We ran DFT (PBEsol) on Ni substituting for Cu in CuGaI4 (No. 82) (substitution level 1/5) and found that its cell spin magnetic moment is 0.999 Bohr magnetons and its max. atomic spin moment m_s is 0.758 Bohr magnetons.
We ran r2SCAN+rVV10 on Bi substituting for S (next to 3 Ti) in TiSnS4 (No. 164) (doped at 1 in 16, biaxially strained by -1.2% in the (0001) plane) (remark: doubtful) and found that its cell spin magnetic moment is 0.000 Bohr magnetons and its max. atomic spin moment m_s is 0.000 Bohr magnetons.